DFT results

[HSE06 hybrid DFT] Ag2CuTe4V in P-42m, tetragonal: calculated band gap = 1.20 eV
[DFT-LDA] BiGaSe3 in P-1, triclinic, neutral F in an interstitial position (F_i), pure-element reservoirs, 30-atom supercell (remark: doubtful: it includes the strain energy of another functional's geometry): defect formation energy = -2.46 eV
[r2SCAN meta-GGA] ordered Hf0.5Ti0.5Rh3 in P4/mmm, tetragonal, neutral Hf-site vacancy (VHf), pure-element reservoirs, 32-atom supercell: defect formation energy = 5.40 eV
[DFT (PBEsol)] fergusonite LaNbO4 in C2/c, Fe substituting for Nb, 1 in 4 (remark: doubtful: the cells may differ in a second way, such as a distortion that only some of them made, so their differences needn't come from the stated change): cell length a = 7.260 angstrom, cell parameter along the b axis = 11.48 angstrom, unit cell dimension c = 5.150 angstrom, atomic volume change ΔΩ/Ω0 = -2.163 %
[r2SCAN meta-GGA] IrSi2Ti2 in P4/mbm, tetragonal, (100) face, film thickness 9.1 Å: surface energy per unit area = 2.30 J m⁻²
[r2SCAN meta-GGA] Hf2PtS3Se3, P substituting for Se (PSe) (site 1 of 3) in a sheet, on 1 of 9 sublattice sites: calculated max. energy gap near EF = 0.884 eV, calculated highest occupied to lowest unoccupied eigenvalue gap = 0.000 eV
[r2SCAN+D3(BJ)] HfSn4S9Se in Cm (remark: doubtful): hole effective mass (harmonic mean over directions) = 0.482 m_0
[HSE06 hybrid DFT] Ca3MgIn4 in P4/mmm, (110) surface, 7.9 Å film (remark: doubtful: the cell's symmetry or starting geometry may have kept it from a lower structure): D(E) averaged from about 0.2 eV below to about 0.2 eV above EF = 0.496 states/eV per atom
[HSE06 hybrid DFT] Cr2TeO6 in P42/mnm, (001) surface, 18.3 Å film: surface energy per unit area = 2.08 J m⁻²
[PBEsol+U] YPtAg, (010) film, about 14 Å thick (on the ordered crystal's own axes), with Lu for the outermost Y: E_vac − EF = 2.96 eV
[DFT (PBEsol)] wolframite-type MoNiO4 in P2/c, monoclinic, (001) face, film thickness 9.7 Å (remark: not the ground state): VBM depth below vacuum = 6.24 eV
[DFT (PBEsol)] ordered In0.5Al0.5Sb in R3m, rhombohedral, neutral Sb-site vacancy (VSb) (next to 1 Al and 3 In), pure-element reservoirs, 32-atom supercell (remark: doubtful): defect formation energy = 2.23 eV